KTO (space group Pm-3m, No. 221), temperature: 300, carriers: electrons, doping: 19
functional: r2SCAN
POP share of the total electron scattering rate at 300 K (pure crystal): 97 %
1/τ<sub>POP</sub> (electrons, pure crystal, 300 K): 31.2 per ps
electrical conductivity at an electron concentration of 10¹⁹ cm⁻³ and 300 K (AMSET): 362 S/cm

Ba3MgGeN4 (space group Pnna)
functional: AMSET (r²SCAN's bands fitted to HSE06's, with spin-orbit coupling)
POP share of the total electron scattering rate at 300 K (pure crystal): 100 %